Computed values

[PBEsol] Pt3AgCuIn (space group P-6m2, No. 187), at 2.5 GPa: density of states within about 0.2 eV of the Fermi level = 0.454 states/eV per atom